First-principles data

compound	symmetry	case	method	remark	result
overall deposition reaction Co(CH2CHCH2)(CO)3(g) + 3 O2(g) → Co(s) + 3 CO2(g) + 3 CO(g) + 5/2 H2(g)	-	-	rev-vdW-DF2	this method missed its lab check, putting depositions too far uphill	reaction energy (electronic) -9.40 eV; reaction Gibbs energy at 200 °C with all gaseous species at partial pressures of 1 bar -12.58 eV; reaction Gibbs energy at 300 °C with all gaseous species at partial pressures of 1 bar -13.14 eV; reaction Gibbs energy at 400 °C with all gaseous species at partial pressures of 1 bar -13.70 eV
acid hydrolysis of the Ge–O bond in the GeO cluster model Ge(OH)-OGeOH by aqueous H3O⁺	-	3 added explicit waters, c(etchant) = 1 mol/L, along the associative path	r²SCAN-D4/SMD//B3LYP-D4	this method missed its lab check	G(product complex) − G(separated reactants) at 25 °C -8.8 kJ mol⁻¹
Ta	#229	interstitial bromine atom, lowest-energy site, Br coordinated by 6 Ta, relative to gas-phase Br2	PBEsol on rescaled r²SCAN geometries	not checked against measurements	heat of solution without zero-point correction 3.84 eV; energy of dissolution (r2SCAN ZPVE included) 3.88 eV
B2H6 on aminated m-HfO2(001) (3.8 bridging NH2 and 3.8 bridging OH per nm²)	-	adsorbed as the whole molecule, 0.95 per square nanometre	r²SCAN+rVV10	the surface is metastable, as it has a lower form	surface preparation energy (distortion to the adsorption geometry) 0.02 eV; adsorbate strain energy (distortion/interaction analysis) 0.01 eV; interaction energy of the deformed adsorbate and surface -0.44 eV; nonlocal correlation contribution to the adsorption energy (dispersion) -0.22 eV
subsurface F_i in NiSi2(111) (Si termination)	-	adsorbate density 5.9 F nm⁻² (3/cell), lowest-energy subsurface position of the weakest-bound atom for depths down to 2.58 Å, remaining adsorbates on the surface	RPBE on rescaled rev-vdW-DF2 geometries	the same calculation in rev-vdW-DF2 missed its lab check on pure metals	E_rel with respect to F_ads 3.32 eV
one Re atom on free-standing monolayer 1H-MoS2 with O in place of both S atoms of one column	-	where it lands	r²SCAN+rVV10	this method missed its lab check	out-of-plane distance from the center plane of the sheet 1.72 angstrom
amorphous oxide with a metal composition of In:Ga:Zn = 3:2:1	-	Ga atom (with a share of the trapped electrons; neighbours O at 1.85, 1.89 and 2.02 Å; nearest metal In at 2.63 Å; 1.53 Å from the defect) at an O vacancy (charge 0; the missing O was bonded to 1 In and 2 Ga; nearest metals Ga at 1.5 Å, In at 1.9 Å, Ga at 2.2 Å, Ga at 3.4 Å and Ga at 3.5 Å)	r2SCAN meta-GGA	a learned potential made the glass	s-electron gain inside the atomic sphere vs. the same atom with no defect 0.11
the aqueous cleavage of the In-N bond of In(OH)2(H2O)-NHIn(OH)2(H2O) (a cluster model of InN) by OH⁻	-	3 further explicit waters, etchant at 1 mol/L, hydrolysis	LC-ωPBE-D3(BJ)/SMD//B3LYP-D4	this method missed its lab check; the change with temperature is unreliable; the metal has fewer neighbors than in many solids, so may react far more easily than its film; the metal may hold too few waters; ωB97M-V's barriers on metals are below measured ones; forms with a further bridge, which can be much lower, were left out	log10 of the Eyring rate constant per bond (s⁻¹) at 80 °C and 1 M etchant 3.2